First-principles data

ωB97M-V//ωB97X-D3(BJ) run on gaseous AsBr, name: arsenic monobromide finished: weight of As-centered 4p orbitals in the relaxed anion's excess-electron orbital = 92 %, weight of Br-centered 4p orbitals in the relaxed anion's excess-electron orbital = 6 %, RMS radius of the excess-electron orbital in the relaxed anion = 1.8 Å
PBEsol on HSE06 geometries run on Si, pair made of a Si vacancy and a Sb substitutional, charge -2, spin 1/2, about D3d symmetry, nucleus: Si with 4 Si at 2.35 to 2.36 Å, 3.92 Å from the atom with the most spin, mean of 12 alike (remark: probably depends on the cell's size; sensitive to the k-mesh) finished: net unpaired spin inside the atomic Voronoi polyhedron = 0.006 electrons